Computed values

| Compound | Space group | Method | Remark | Result |
|---|---|---|---|---|
| tetragonal BaPbP(0 0 1) surface | P4/nmm, no. 129 | r²SCAN | - | work function 2.98 eV |
| pyrochlore Gd2Ti2O7 | - | r²SCAN | - | shear modulus 107 GPa; Young modulus 273 GPa |
| tetragonal B2CS | I-42d, no. 122 | r²SCAN | no self-trapped carrier was found | self-trapping energy of the hole polaron 0.00 eV |
| La6Ir3Cd | P21/m | r²SCAN+rVV10 | - | atomic volume 30.4 Å3/atom |
| orthorhombic PrScS3 | Pnma, no. 62 | r²SCAN | - | bulk modulus B0 80 GPa |
| orthorhombic In10Sn2O19 | Cmc2_1, no. 36 | HSE06 | - | atomic volume 15.6 Å3/atom |
| monoclinic ordered Hg0.125Zn0.875PSeS2 | C2, no. 5 | r²SCAN+D4 | - | computed band gap 1.92 eV |
| orthorhombic SrTm2S4(1 0 1) surface | Pnma, no. 62 | r²SCAN | - | surface energy γ 0.81 J/m^2 |